Simulation summary

1. S occupying the Ni sublattice at the Σ9 (221)[1-10] symmetric tilt boundary of CsCl-structured NiAl, number of solute atoms per unit GB area = 1.35 nm⁻²: PBEsol + Landauer transport (remark: the same calculation in r2SCAN missed its lab check on pure metals' clean boundaries; a lower structure may exist; may not be converged) solute-induced increase in specific grain boundary resistance 0.090 fΩ m², area-normalized resistance 1.16 fΩ m², R̄ 55.1 %, areal Landauer conductance 0.4772 ×10¹⁵ S/m²
2. Cu at the (11-21)[1-100] symmetric tilt grain boundary in hcp Ru, solute in place of Ru, solute density per area 2.39 nm⁻²: r2SCAN + Landauer transport (remark: this method missed its lab check on pure metals' clean boundaries; may not be converged) solute-induced increase in specific grain boundary resistance 0.089 fΩ m², area-normalized resistance 0.485 fΩ m², R̄ 43.2 %, areal Landauer conductance 0.8908 ×10¹⁵ S/m²
3. Sc-decorated Σ5 (310)[001] symmetric tilt GB in face-centred cubic Cu, solute in place of Cu, solute density per area 4.95 nm⁻²: LAK + Landauer transport (remark: the same calculation in r2SCAN missed its lab check on pure metals' clean boundaries; may not be converged) solute-induced increase in specific grain boundary resistance 0.176 fΩ m², area-normalized resistance 0.333 fΩ m², R̄ 27.6 %, areal Landauer conductance 0.8277 ×10¹⁵ S/m²
4. F at the Σ5 (310)[001] symmetric tilt grain boundary in bcc W, interstitial, 3.15 solute atoms per nm²: r2SCAN + Landauer transport (remark: this method missed its lab check on pure metals' clean boundaries; may not be converged) solute-induced increase in specific grain boundary resistance 0.31 fΩ m², area-normalized resistance 1.44 fΩ m², R̄ 55.6 %, areal Landauer conductance 0.3864 ×10¹⁵ S/m²
5. S-decorated Σ5 (210)[001] symmetric tilt GB in face-centred cubic Ir, solute in place of Ir, solute density per area 3.03 nm⁻²: PBEsol + Landauer transport (remark: the same calculation in r2SCAN missed its lab check on pure metals' clean boundaries; the solute changed the boundary's structure; may not be converged) solute-induced increase in specific grain boundary resistance 0.324 fΩ m², area-normalized resistance 0.772 fΩ m², R̄ 61.4 %, areal Landauer conductance 0.7955 ×10¹⁵ S/m²
6. interstitial F at the Σ7 (321)[-111] symmetric tilt grain boundary in CsCl-type RuAl, number of solute atoms per unit GB area = 3.0 nm⁻²: PBEsol + Landauer transport (remark: the same calculation in r2SCAN missed its lab check on pure metals' clean boundaries; may not be converged) solute-induced increase in specific grain boundary resistance 0.12 fΩ m², area-normalized resistance 1.19 fΩ m², R̄ 62.0 %, areal Landauer conductance 0.5203 ×10¹⁵ S/m²
7. Ti at the Σ3 (112)[1-10] symmetric tilt grain boundary (coherent twin) in bcc Mo, solute in place of Mo, solute density per area 1.37 nm⁻²: r2SCAN + Landauer transport (remark: this method missed its lab check on pure metals' clean boundaries; the solute hardly binds there; the solute's site lies off the boundary plane; may not be converged) solute-induced increase in specific grain boundary resistance 0.052 fΩ m², area-normalized resistance 0.713 fΩ m², R̄ 46.1 %, areal Landauer conductance 0.6467 ×10¹⁵ S/m²
8. cobalt at a Σ7 (321)[-111] symmetrical tilt grain boundary in face-centered cubic rhodium, solute in place of Rh, solute density per area 3.7 nm⁻²: LDA + Landauer transport (remark: the same calculation in r2SCAN missed its lab check on pure metals' clean boundaries; what a magnetic solute adds depends strongly on the functional; may not be converged) solute-induced increase in specific grain boundary resistance -0.031 fΩ m², area-normalized resistance 0.475 fΩ m², R̄ 52.2 %, areal Landauer conductance 1.099 ×10¹⁵ S/m²
9. (011) twin boundary in MnP-type NiSi with interstitial fluorine, number of solute atoms per unit GB area = 1.51 nm⁻²: PBEsol + Landauer transport (remark: the same calculation in r2SCAN missed its lab check on pure metals' clean boundaries; may not be converged) solute-induced increase in specific grain boundary resistance 0.44 fΩ m², area-normalized resistance 2.22 fΩ m², R̄ 55.9 %, areal Landauer conductance 0.2516 ×10¹⁵ S/m²
10. interstitial H at the Σ5 (310)[001] symmetric tilt grain boundary in L12 Al3Sc, 1.89 solute atoms per nm²: r2SCAN + Landauer transport (remark: this method missed its lab check on pure metals' clean boundaries; may not be converged) solute-induced increase in specific grain boundary resistance 0.13 fΩ m², area-normalized resistance 1.92 fΩ m², R̄ 52.6 %, areal Landauer conductance 0.2742 ×10¹⁵ S/m²
11. Al on Si sites of the (113) twin boundary in the C54 polymorph of TiSi2, solute coverage 2.79 nm⁻², axes a < b < c: LAK + Landauer transport (remark: the same calculation in r2SCAN missed its lab check on pure metals' clean boundaries; may not be converged) solute-induced increase in specific grain boundary resistance 0.1 fΩ m², area-normalized resistance 1.76 fΩ m², R̄ 51.5 %, areal Landauer conductance 0.2931 ×10¹⁵ S/m²
12. Co substituting for Al at the (101)[010] symmetric tilt grain boundary in θ-CuAl2, 4.34 solute atoms per nm²: PBEsol + Landauer transport (remark: the same calculation in r2SCAN missed its lab check on pure metals' clean boundaries; a lower structure of the clean boundary exists; what a magnetic solute adds depends strongly on the functional; the functionals differ on the solute's moment; may not be converged; its magnetic state is unsure) solute-induced increase in specific grain boundary resistance 0.269 fΩ m², area-normalized resistance 0.906 fΩ m², R̄ 47.8 %, areal Landauer conductance 0.5277 ×10¹⁵ S/m²
13. Σ11 (113) symmetric tilt grain boundary about the [1-10] axis in fluorite CoSi2, with Ta substituting for Co, number of solute atoms per unit GB area = 1.07 nm⁻²: PBEsol + Landauer transport (remark: the same calculation in r2SCAN missed its lab check on pure metals' clean boundaries; may not be converged) solute-induced increase in specific grain boundary resistance 0.35 fΩ m², area-normalized resistance 2.23 fΩ m², R̄ 64.3 %, areal Landauer conductance 0.2891 ×10¹⁵ S/m²